{"formula": "TiO₂", "sg": "#154", "xc": "PBEsol", "computed Eg [eV]": 3.3, "expt.": "TiO2 (anatase, I41/amd): band gap 3.2 eV (bulk)"}
{"formula": "LaScAl₂O₆", "sg": "#155", "xc": "PBE", "volume per atom [Å³ per atom]": 11}
{"formula": "ZrN", "sg": "#187", "xc": "LAK", "density of states N(E) averaged over approximately EF ± 0.2 eV [states/eV per atom]": 0.765, "average vF [10⁵ m/s]": 3.038, "energy difference ΔE vs. the rock salt (B1) structure [meV per atom]": 386.5}
{"formula": "InCu₇O₄", "sg": "#12", "xc": "PBE", "computed minimum direct band gap [eV]": 0.669}